Calculated properties

r2SCAN+rVV10 run on unsupported (100) nanosheet comprising 6 cationic layers of orthorhombic Pca21-ZrO2, spontaneous polarization along c, 1×2 cell, bare surfaces, 1 Zr replaced by Hf per 51 Å² cell, dopants in the outermost cation plane (remark: not checked against measurements; the doped film is only metastable) finished: average ECN of Hf = 5.3, mean Hf bond distance = 2.071 angstrom, ⟨q_Bader⟩ of Hf = 2.60 e, mean Δ(bond vector) far from dopants = 0.00 angstrom